First-principles data

r2SCAN+rVV10 with HSE06 band edges predicts that orthorhombic SrZnO₂(001) covered by rhombohedral Pt₃Te₄(0001) (remark: this method failed a lab check: a barrier's change between two metals on one substrate) has a Schottky barrier to the conduction band of 1.94 eV and a Schottky barrier to the valence band of 1.92 eV.

DFT-r2SCAN gives amorphous Nd0.9Sc0.1O1.5 on GaN (remark: a learned potential made the glass) a dielectric film density of 6.361 g/cm³ and an ε_inf (insulator) of 4.146.

r2SCAN+rVV10 gives Im-3m Li(110) on P21/c ZrO2(110) a smallest cross-interface atomic separation of 1.83 Å and a dipole-induced potential shift at the interface of 1.21 eV.

r2SCAN+rVV10 with HSE06 band edges predicts that a cubic CdS(111)A/hexagonal WS₂(0001) heterostructure has a valence band step from WS₂ to CdS of -0.18 eV and a conduction band step from WS₂ to CdS of 0.43 eV.

DFT-HSE06 predicts that a cubic GaP(110)/tetragonal CuGaS₂(110) heterostructure (remark: this method missed its lab check) has a conduction band step from CuGaS₂ to GaP of 0.25 eV.

r2SCAN+rVV10 with HSE06 band edges predicts that Ruddlesden-Popper Ba₂ZrS₄(001) covered by ε-Cu₁₅Si₄(100) (remark: this method failed a lab check: a barrier's change between two metals on one substrate) has a Schottky barrier to the conduction band of -0.53 eV and a Schottky barrier to the valence band of 1.89 eV.

r2SCAN+rVV10 gives a δ-Ni₂Si(001)/cubic FeSi(110) junction a smallest cross-interface atomic separation of 2.18 Å and a dipole-induced potential shift at the interface of -0.76 eV.

r2SCAN+rVV10 with HSE06 band edges gives Fm-3m ZrC(100) on P4/nmm LaOF(001) (remark: this method failed a lab check: a barrier's change between two metals on one substrate) a Schottky barrier to the conduction band of 2.77 eV and a Schottky barrier to the valence band of 3.62 eV.

r2SCAN+rVV10 predicts that a cubic NiMnSb(110)/monoclinic ScAl₃N₄(010) [wurtzite (11-20)] junction (remark: this method failed a lab check: work of separation) has a work of separation of 1.47 J/m2.

r2SCAN+rVV10 gives an antifluorite Rh₂P(111)/orthorhombic Ag₂GeS₃(010) junction a smallest cross-interface atomic separation of 2.33 Å and a dipole-induced potential shift at the interface of -0.51 eV.

r2SCAN+rVV10 predicts that a cubic ScPd₃(110)/orthorhombic Ti₃B₄(001) junction has a work of separation of 3.81 J/m2, a smallest cross-interface atomic separation of 2.30 Å and a contact potential difference Φ(ScPd₃) − Φ(Ti₃B₄) of 0.69 eV.

a dielectric-dependent hybrid+SOC predicts that a β-(AlₓGa₁₋ₓ)₂O₃ (x = 0.625)/β-(InₓGa₁₋ₓ)₂O₃ (x = 0.125) heterostructure, strained to β-Ga₂O₃ (010) has a conduction band step from β-Al₁.₂₅Ga₀.₇₅O₃ to β-In₀.₂₅Ga₁.₇₅O₃ of -1.489 eV, a theoretical Eg(β-Al₁.₂₅Ga₀.₇₅O₃) of 6.367 eV and a theoretical Eg(β-In₀.₂₅Ga₁.₇₅O₃) of 4.846 eV.